{"formula": "tetragonal P42/nmc ZrO2 with Ga and V substituting 9.38% and 9.38% of the cations, respectively", "case": "zero stress, one Zr26Ga3V3O64 special quasirandom structure (SQS)", "xc": "DFT-r2SCAN", "remark": "not checked against measurements; the tetragonal cell is distorted, and is tetragonal only on average", "⟨ε_∞⟩": 5.12}
{"formula": "In diffusion in bulk Ru", "xc": "RPBE", "remark": "the same calculation in r2SCAN missed its lab check", "substitutional In energy relative to the most stable In site there [eV]": 0.00, "energy of the In_Ru–v_Ru pair above the most favourable In configuration there [eV]": 2.14}
{"formula": "C on O's site with added H near the interface of amorphous HfO2 on amorphous InGa3Zn2O8", "case": "6.8 Å into the amorphous InGa3Zn2O8 from interface 2", "xc": "DFT-HSE06", "remark": "one site in one model", "net magnetic moment (spin only) in charge state +4 [μ_B]": 1, "largest Hirshfeld atomic magnetic moment, on C, in charge state +4 [μ_B]": 0.34}
{"formula": "reaction Ir(C2H4)2(acac)* → Ir(C2H4)(acac)* + C2H4* on Ir(111) precovered with 2.5 acac per nm²", "case": "1.61 nm² cell, acac: acetylacetonate", "xc": "rev-vdW-DF2", "remark": "this method missed its lab check on clean surfaces' barriers; the barrier may be far too high, as the path may not begin at the reactant's lowest pose; it binds differently on the clean surface; the clean surface's value is doubtful", "ΔE_TS relative to the clean surface (gas-phase reference for both) [eV]": 2.85}
{"formula": "w-aluminium nitride", "case": "C_N-Zn_Al, charge -1, spin 1/2, about C3v symmetry, nucleus: N with 4 Al at 1.88 to 1.92 Å, 2.97 Å from the atom with the most spin, mean of 3 alike", "xc": "DFT-HSE06", "local p-channel spin population (PAW-sphere projection) [electrons]": 0.023}
{"formula": "CdTe (space group F-43m) doped with 9.0×10²⁰ cm⁻³ Li occupying 6.25% of the Cd sublattice", "case": "neutral dopant repeated periodically, cell clamped at the dopant-free r2SCAN+rVV10 lattice, SO coupling ignored", "xc": "LAK on r2SCAN geometries", "remark": "not checked against measurements", "impurity scattering potential for holes (rms matrix element times cell volume) at q = 0.68 Å⁻¹ and 0.19 eV from the valence band edge [eV Å³]": 20}
{"formula": "the reaction Ni(CH2CHCH2)2* → Ni(CH2CHCH2)(CH2CHCH)* + H* on Al-terminated Ni2Al3(10-11)", "xc": "rev-vdW-DF2", "remark": "this method puts whole depositions too far uphill", "reaction energy with each species adsorbed separately [eV]": -0.69}
{"formula": "α-cristobalite SiO2(101) surface with 4.9 single silanol groups per nm²", "case": "band of the O-H stretch of weakly hydrogen-bonded OH bonded to Si (one mode per cell) at the reacting site after the step O-HfCl3* + H2Se → O-HfCl2(SeH)* + HCl (earlier: HfCl4 binds at O-H and loses Cl as HCl), slab model with a cell area of 1.6 nm²", "xc": "r2SCAN+rVV10", "remark": "not checked against measurements; the product may have lower forms", "IR intensity per cell with the field normal to the surface [km/mol]": 220}
{"formula": "m-hafnium(IV) oxide", "case": "C_O-Ti_Hf, charge +1, spin 1/2, on the O site with 3 Hf at a mean 2.08 Å, about C1 symmetry, nucleus: O with 1 C at 1.39 Å, 1 Ti at 2.06 Å and 2 Hf at 2.34 to 2.56 Å, 1.39 Å from the atom with the most spin", "xc": "DFT-HSE06", "remark": "this charge is never the stable one", "local p-channel spin population (PAW-sphere projection) [electrons]": 0.077}
{"formula": "surface reaction CH3_ads → CH2_ads + H_ads on Ti5Si3(0001), Si/Ti termination", "xc": "r2SCAN+rVV10//rev-vdW-DF2", "remark": "not checked against measurements; run without spin, with rev-vdW-DF2's change with spin added; the program warned about an electronic state", "reaction energy with each species adsorbed separately [eV]": -0.66}
{"formula": "amorphous In-Zn oxide (In:Zn = 1:5)", "case": "Zn atom (with a share of the trapped electrons; neighbours O at 1.94, 1.97 and 2.01 Å; nearest metal In at 2.50 Å; 3.86 Å from the defect) at interstitial H (charge -1; as a hydroxyl; nearest metals Zn at 2.5 Å, Zn at 2.6 Å, Zn at 2.6 Å, Zn at 2.7 Å and In at 2.7 Å)", "xc": "LAK on r2SCAN geometries", "remark": "such values missed their lab check; a learned potential made the glass; it may ionize in a larger cell; metals trap two of the electrons, and in HSE06 such forms are almost never as stable as charge +1; includes a lasting rearrangement of the glass; the sign means little, as η is near 1", "⁶⁷Zn quadrupolar coupling constant C_Q [MHz]": 12.5, "asymmetry parameter of the nuclear quadrupole interaction": 0.96}
{"formula": "amorphous mixed oxide of indium, gallium and zinc in the atomic proportions 4:1:1", "case": "O atom (bonded to 2 In and 1 Zn; 1.85 Å from the defect) at an O vacancy holding two H (charge +2; as one H on metal and a hydroxyl; the missing O was bonded to 4 In; nearest metals In at 2.1 Å, In at 2.3 Å, In at 2.5 Å, In at 2.6 Å and Ga at 3.3 Å)", "xc": "DFT-r2SCAN", "remark": "such values missed their lab check; a learned potential made the glass", "¹⁷O quadrupole coupling C_Q (eQV_zz/h) [MHz]": 5.06, "asymmetry parameter of the nuclear quadrupole interaction": 0.53}
{"formula": "amorphous mixed oxide of indium, gallium and zinc in the atomic proportions 1:3:2", "case": "O atom (of a hydroxyl; neighbours Ga at 2.02 Å (which has 3 O), Zn at 2.03 Å (5 O), Ga at 2.12 Å (5 O); H at 0.997 Å; 1.0 Å from the defect) at interstitial H (charge -1; as a hydroxyl; nearest metals Ga at 2.5 Å, Zn at 2.5 Å, Zn at 2.6 Å, Ga at 2.7 Å and In at 2.9 Å)", "xc": "LAK on r2SCAN geometries", "remark": "such values missed their lab check; a learned potential made the glass; metals trap two of the electrons, and in HSE06 such forms are almost never as stable as charge +1; includes a lasting rearrangement of the glass", "¹⁷O quadrupole coupling C_Q (eQV_zz/h) [MHz]": -4.49, "asymmetry parameter of the nuclear quadrupole interaction": 0.18}
{"formula": "MgZn3Se4", "sg": "P-43m, #215", "case": "P_Zn center, alloy with an ordered atomic arrangement", "xc": "DFT-HSE06", "closest phosphorus–selenium distance, charge state +3 [Å]": 2.25, "magnitude of the P displacement from its lattice site for defect charge +3 [Å]": 0.03, "closest phosphorus–selenium distance, charge state +2 [Å]": 2.37, "magnitude of the P displacement from its lattice site for defect charge +2 [Å]": 0.01, "closest phosphorus–selenium distance, charge state +1 [Å]": 2.48, "magnitude of the P displacement from its lattice site for defect charge +1 [Å]": 0.01}
{"formula": "heavily doped InGaZnO4 (R3m) in which 1.4×10²¹ lutetium atoms per cm³ replace 11.1% of the gallium atoms", "case": "crystalline, Ga and Zn in distinct layers, ordered neutral dopants, lattice constants fixed at pristine r2SCAN values, SOC neglected", "xc": "DFT-r2SCAN", "remark": "not checked against measurements", "ΔE_V on doping (host-core aligned) [eV]": 0.011, "spectral weight retained by the valence band edge [%]": 98, "atom-projected weight of Lu at the valence band edge E_V [%]": 0.3, "shift of the conduction band minimum on doping, referenced to the host atomic cores [eV]": 0.114, "spectral weight P_Km(k) of the conduction band edge state [%]": 96, "lutetium character of the conduction band edge [%]": 1.5}
{"formula": "amorphous Si3N4 surface terminated with 4.3 NH2 and 4.3 NH per nm²", "case": "etch step (*N)3Si(NH2) + HF(g) + H2O(g) → (*N)2SiF(NH2) + *NH + H2O(g) (HF breaking the Si-N back bond, with H2O as the proton's relay), Si site with initial Si-N bond lengths of 1.73, 1.73, 1.79 and 1.79 Å, cleavage of the 1.79 Å bond, 1.16 nm² surface cell", "xc": "rev-vdW-DF2//r2SCAN+rVV10", "remark": "not checked against measurements; one patch of a glass that a learned potential made; one site of one small amorphous model; the product has a lower form; the surface is metastable, as it has a lower form", "energy of the separated products relative to the separated reactants for the best site found [eV]": -1.90}